Calculated properties

According to GGA-PBEsol, hexagonal Ti3Sn has a volume of 17.3 Å³/atom.
According to PET-MAD-S 1.6 (machine-learned potential), Ba2Au3Sn4As (P-4m2) (remark: without LO-TO splitting) has a highest zone-center phonon of 160 cm-1.
According to MACE-MPA-0 (machine-learned potential), Ga2SnGeO7 (Cm) has a lowest optical phonon at the zone centre (negative if imaginary) of -75.91 cm⁻¹.
At the MACE-MPA-0 (machine-learned potential) level, K2CdTiO4 (I-4) (remark: doubtful: it relaxed to a cell whose proportions differ from the given one's by over 8%) shows a bulk modulus of 40 GPa.
According to GGA-PBEsol, CuBGeS4 (I-4) (remark: doubtful) has an electron effective mass of 0.33 m_e.
At the DD-r2SCANH level, La2InGaC2O2 (P3m1) shows a theoretical band gap of 2.31 eV.
According to PET-MAD-S 1.6+D3(BJ) (machine-learned potential), MgZnSe2 (P-6m2) (+2% uniaxial deformation along [0001]) (remark: without LO-TO splitting) has a highest zone-center phonon of 329 cm-1.
At the r²SCAN level, CdPbAsSb (I212121) shows a volume of 33.2 Å³/atom.
At the GGA-PBEsol level, LaV2Si2C (P4/mmm) shows a volume of 15.1 Å³/atom.
According to r²SCAN, ScNi2Zn (P4/mmm) has a volume of 13.5 Å³/atom.
According to PBEsol+U, CsPrS2 (R-3m) (1 GPa) (remark: doubtful: the cell isn't fully relaxed) has a density of states within about 0.2 eV of the Fermi level of 1.562 states/eV per atom, a mean Fermi velocity of 0.652 10⁵ m/s, a spin polarisation near the Fermi level of 100 % and a largest spin moment on one atom of 2.026 μB.
According to r²SCAN, NaAlSiO4 (C2) has a hole mass (harmonic mean over directions) of 7.927 m_e and an energy relative to the I-4 order with 100% unlike pairs of 40.73 meV/atom.
At the v2-sregTM level, W3MoCu2Co10 (P4/mmm) (at 7.5 GPa) shows a density of states within about 0.4 eV of the Fermi level of 0.783 states/eV per atom and a spin polarisation near the Fermi level of -11.53 %.
According to MACE-MPA-0 (machine-learned potential), Pb3Sn2SSe4 (R3m) (-1.5% biaxial strain parallel to (0001)) has a volume of 28.3 Å³/atom.
According to GGA-PBEsol, V2Cr3 (I4/mmm) has a density of states within about 0.2 eV of the Fermi level of 0.636 states/eV per atom.
According to HSE, Zr3CuAs (Cmcm) (remark: doubtful: it relaxed to a cell whose proportions differ from the given one's by over 8%) has a density of states within about 0.2 eV of the Fermi level of 0.651 states/eV per atom.
According to r²SCAN, RbCdCl2Br (P4/mmm) (on the lattice of CsCdCl2Br) has a bulk modulus of 30 GPa.
According to r²SCAN, Cd3Hg3S2Se4 (P3m1) has a volume of 28.1 Å³/atom.
According to HSE12s, Mg2SiO4 (P-3m1) (-2.25% uniaxial deformation along [1-100]) has a theoretical band gap of 7.13 eV. In experiments on unstrained Mg2SiO4 (forsterite, Pnma), the band gap is 8.7 eV (300 K, normal-incidence specular reflectance).
According to PET-OMAD-S (machine-learned potential), KNbO3 (Pm-3m) (+1% uniaxial deformation along [001]) has an energy relative to the unstrained cell of 1.407 meV/atom and a uniaxial stress, positive in tension of 3.512 GPa.
At the MACE-MPA-0 (machine-learned potential) level, Nb4Mn2Ir4NiPtAl4 (I-42m) shows a shear modulus (Hill average) of 73.35 GPa, a Young's modulus (Hill average) of 198.1 GPa, an elastic constant C11 of 326.9 GPa, an elastic constant C12 of 140.8 GPa, an elastic constant C13 of 197.1 GPa and an elastic constant C33 of 264.4 GPa.
At the HSE level, AgCr4MnSe8 (F-43m) (-1.6% biaxial strain parallel to (001)) shows a largest spin moment on one atom of 4.351 μB.
At the PET-OMat-S (machine-learned potential) level, Zr2IrNi3 (R-3m) shows an elastic constant C44 of 79.76 GPa, a Poisson's ratio (Hill average) of 0.322, a longitudinal speed of sound in a polycrystal of 5.264 km/s, a transverse speed of sound in a polycrystal of 2.699 km/s and an elastic Debye temperature of 367.2 K.
At the r²SCAN level, BaYCuTe2Se (Cmc21) shows a volume of 30.1 Å³/atom.
At the r²SCAN level, Mg7Se5Te2 (R3m) (-1% uniaxial strain along [11-20]) shows an electron effective mass of 0.22 m_e.
According to SevenNet-0 (machine-learned potential), Ge3SeSTe (C2/c) (remark: without LO-TO splitting) has a highest zone-center phonon of 168 cm-1.
At the LDA level, Mo3Pd (Pm-3n) (in the unit cell of Nb3Pd) shows a theoretical band gap of 0.00 eV.
At the GGA-PBEsol level, CsSrH3 (Pm-3m) (+2% uniaxial strain along [001]) shows a lowest optical phonon at the zone centre (negative if imaginary) of 60.79 cm⁻¹, a mean electronic relative permittivity of 3.422, a long-wavelength refractive index (mean over directions) of 1.850 and a birefringence (extraordinary less ordinary index) of 0.003.
At the PET-OMat-S (machine-learned potential) level, La4OsRhFe2Si8 (Cm) (+0.5% biaxial strain parallel to (001)) shows a volume of 18.7 Å³/atom.
At the GGA-PBEsol level, FeTl2 (I41/amd) shows a theoretical band gap of 0.00 eV.
According to vdW-DF3-opt1, TiMnIrGe (F-43m) has a bulk modulus of 238 GPa.
At the rVV10 level, C10H20N6NiO8S2 (P-1) (1 GPa) shows a longest distance from S to its first shell of neighbours of 1.732 Å and a change in volume of -3.961 %.